{"compound": "tetragonal SnZnCs2Se4", "space_group": "I-42m, tetragonal", "method": "DFT (r2SCAN)", "hole effective mass mh* harmonically averaged over directions [m_e]": 0.690, "Voigt–Reuss–Hill shear modulus [GPa]": 12.18, "E_VRH [GPa]": 30.80, "elastic stiffness coefficient c11 [GPa]": 36.51, "elastic stiffness coefficient c12 [GPa]": 11.02, "elastic stiffness coefficient c13 [GPa]": 7.20}
{"compound": "rhombohedral VNbCu2O6", "space_group": "R3, rhombohedral", "method": "DFT (r2SCAN)", "remark": "doubtful", "hole effective mass mh* harmonically averaged over directions [m_e]": 3.586}
{"compound": "NaAg2Bi3ZrS8", "space_group": "C2/m", "method": "r2SCAN+rVV10", "hole effective mass mh* harmonically averaged over directions [m_e]": 0.256}
{"compound": "Ir4Bi3SbSe4", "space_group": "R3", "method": "BLYP", "hole effective mass mh* harmonically averaged over directions [m_e]": 0.388}
{"compound": "trigonal ordered Rb0.5K1.5NaAs", "space_group": "P3m1, trigonal", "method": "DFT (r2SCAN)", "hole effective mass mh* harmonically averaged over directions [m_e]": 0.935}
{"compound": "cubic AlRuNbMg", "space_group": "F-43m, cubic", "method": "HISS", "remark": "doubtful", "hole effective mass mh* harmonically averaged over directions [m_e]": 0.496}
{"compound": "half-Heusler TiRhSb", "space_group": "F-43m", "method": "r2SCAN+D3(BJ)-ATM", "hole effective mass mh* harmonically averaged over directions [m_e]": 0.645}
{"compound": "tetragonal NiRb2Br5", "space_group": "I4mm, tetragonal", "method": "DFT (r2SCAN)", "remark": "doubtful", "hole effective mass mh* harmonically averaged over directions [m_e]": 1.625}
{"compound": "monoclinic ordered LiGaSe0.5Te1.5", "space_group": "C2, monoclinic", "method": "TASK", "hole effective mass mh* harmonically averaged over directions [m_e]": 0.451}
{"compound": "monoclinic HgAgRbSe2", "space_group": "C2/m, monoclinic", "method": "DFT (r2SCAN)", "hole effective mass mh* harmonically averaged over directions [m_e]": 0.602}
{"compound": "orthorhombic CdZn2Be2SSe4", "space_group": "Imm2, orthorhombic", "method": "DFT (r2SCAN)", "hole effective mass mh* harmonically averaged over directions [m_e]": 0.680, "E_mix (ref. Be2Cd3SSe4 and Be2Zn3SSe4, both Imm2) [meV per atom]": 7.068}
{"compound": "cubic VNbRbCsN4", "space_group": "F-43m, cubic", "method": "DFT (PBEsol)", "remark": "doubtful", "hole effective mass mh* harmonically averaged over directions [m_e]": 0.363}
{"compound": "Sr2Te3Se3", "space_group": "Cm", "method": "DFT (PBEsol)", "hole effective mass mh* harmonically averaged over directions [m_e]": 0.254, "Voigt–Reuss–Hill shear modulus [GPa]": 24.37, "E_VRH [GPa]": 60.62, "maximum zone-centre phonon frequency ω_max of the modelled cell [1/cm]": 186.5, "median photon energy hν for optical transitions [eV]": 2.419, "E_mix (ref. SrTe3 and SrSe3, both P-421m) [meV per atom]": -47.36}
{"compound": "Mg2CdZnTe4", "space_group": "Cm", "method": "DFT (r2SCAN)", "hole effective mass mh* harmonically averaged over directions [m_e]": 0.441}
{"compound": "tetragonal ordered CdSn0.5Ge0.5P2", "space_group": "I-4, tetragonal", "method": "DFT (PBEsol)", "hole effective mass mh* harmonically averaged over directions [m_e]": 0.135}
{"compound": "monoclinic ZnHgCdS3", "space_group": "P21, monoclinic", "method": "r2SCAN+D3(BJ)", "hole effective mass mh* harmonically averaged over directions [m_e]": 0.341}
{"compound": "monoclinic BiScSb2Se6", "space_group": "Cm, monoclinic", "system": "atomically thin sheet, layer count 1", "method": "rVV10", "hole effective mass mh* harmonically averaged over directions [m_e]": 0.941}
{"compound": "NaLi3S4", "space_group": "C222", "method": "DFT (PBEsol)", "hole effective mass mh* harmonically averaged over directions [m_e]": 0.763, "Voigt–Reuss–Hill shear modulus [GPa]": 7.43, "E_VRH [GPa]": 20.45, "maximum zone-centre phonon frequency ω_max of the modelled cell [1/cm]": 516.3, "Poisson's ratio νH in the Hill approximation": 0.376, "speed of sound (longitudinal, polycrystalline) [km/s]": 4.822}
{"compound": "monoclinic MnCa2Br6", "space_group": "C2/m, monoclinic", "system": "atomically thin sheet, layer count 1", "method": "SCAN", "hole effective mass mh* harmonically averaged over directions [m_e]": 1.191, "largest local spin magnetic moment μ_spin [Bohr magnetons]": 4.529}
{"compound": "orthorhombic ordered CdS0.6Se0.2Te0.2", "space_group": "Imm2, orthorhombic", "method": "DFT (r2SCAN)", "remark": "doubtful", "hole effective mass mh* harmonically averaged over directions [m_e]": 0.610}
{"compound": "tetragonal BZrN2Cl", "space_group": "I-4m2, tetragonal", "method": "DFT (r2SCAN)", "hole effective mass mh* harmonically averaged over directions [m_e]": 1.141}
{"compound": "triclinic Ga7In2BN10", "space_group": "P1, triclinic", "method": "MS0", "hole effective mass mh* harmonically averaged over directions [m_e]": 0.364}
{"compound": "Cs2AgAuBr5Cl", "space_group": "Fmm2", "method": "DFT (r2SCAN)", "hole effective mass mh* harmonically averaged over directions [m_e]": 0.331, "E_mix (ref. Cs2AgAuCl6 and Cs2AgAuBr6, both I4/mmm) [meV per atom]": 2.96}
{"compound": "monoclinic Sn3TiS3Se5", "space_group": "Pm, monoclinic", "system": "atomically thin sheet, 2L", "method": "rVV10", "remark": "doubtful: the gap is so narrow that the bands may be inverted", "hole effective mass mh* harmonically averaged over directions [m_e]": 0.365}
{"compound": "monoclinic ordered CuCNTe0.25Se0.25S0.5", "space_group": "Cm, monoclinic", "method": "DFT (PBEsol)", "hole effective mass mh* harmonically averaged over directions [m_e]": 0.483, "E_mix (ref. Cu2C2N2SeS and Cu2C2N2TeS, both Pm) [meV per atom]": 1.578}
{"compound": "monoclinic potassium hexafluoroarsenate (KAsF6)", "space_group": "C2/m, monoclinic", "method": "r2SCAN+D4", "remark": "doubtful", "hole effective mass mh* harmonically averaged over directions [m_e]": 6.523}
{"compound": "Cd2Zn6SeS5Te2", "space_group": "Cm", "method": "DFT (PBEsol)", "hole effective mass mh* harmonically averaged over directions [m_e]": 0.252, "E_mix (ref. CdZn3Se3Te and CdZn3S3Te, both Imm2) [meV per atom]": 0.827}
{"compound": "tetragonal CrPO5", "space_group": "P4/n, tetragonal", "method": "DFT-LDA", "remark": "doubtful", "hole effective mass mh* harmonically averaged over directions [m_e]": 4.779}
{"compound": "monoclinic ordered Al0.5In0.5As0.25Sb0.75", "space_group": "C2, monoclinic", "method": "OFR2", "hole effective mass mh* harmonically averaged over directions [m_e]": 0.122, "E_mix (ref. In4AsSb3 and Al4AsSb3, both I-42m) [meV per atom]": 0.706}
{"compound": "Mg3Sn5O8", "space_group": "P4mm", "method": "hybrid DFT (HSE06)", "hole effective mass mh* harmonically averaged over directions [m_e]": 1.450}
{"compound": "hexagonal KHBr2", "space_group": "P63/mmc, hexagonal", "method": "hybrid DFT (HSE06)", "remark": "doubtful", "hole effective mass mh* harmonically averaged over directions [m_e]": 1.476}
{"compound": "orthorhombic AlGaS3", "space_group": "Pnma, orthorhombic", "method": "rev-vdW-DF2", "hole effective mass mh* harmonically averaged over directions [m_e]": 2.830}